Simulation summary

SnPbTi2O6 in I4mm by r2SCAN meta-GGA => bulk modulus B 76 GPa
Li4NpO5 in #87 by r2SCAN meta-GGA => bulk modulus B 91 GPa
Mn2PtCu in F222 by SevenNet-l3i5 (machine-learned potential) (remark: not the ground state) => bulk modulus B 71 GPa
Pd2Cu7Al2Sn in #44 by PET-OMat-S (machine-learned potential) => bulk modulus B 128 GPa
ZrTi4Pt in #65 by EAM (force field) (remark: doubtful: it relaxed to a cell whose proportions differ from the given one's by over 8%) => bulk modulus B 125 GPa
cubic WO3 by DFT (PBEsol) => bulk modulus B 246 GPa [measured: WO3 (P21/c): bulk modulus 27 GPa]
Y2Sc4Ge3O2 in #139 by SevenNet-0 (machine-learned potential) => bulk modulus B 82 GPa
Ca2SnTe3 in Immm by PET-OMat-S (machine-learned potential) => bulk modulus B 38 GPa
La6Mn2InGaS14 in P3 by HSE06 hybrid DFT (remark: not the ground state) => bulk modulus B 53 GPa
La2Cd3Ga2 in #12 by DFT (PBEsol) => bulk modulus B 64 GPa
Nb2Mo3 in P4/mmm by PET-OMAD-S (machine-learned potential) => bulk modulus B 213 GPa
Co2Pt3Mn4 in #12 by MACE-MPA-0 (machine-learned potential) => bulk modulus B 137 GPa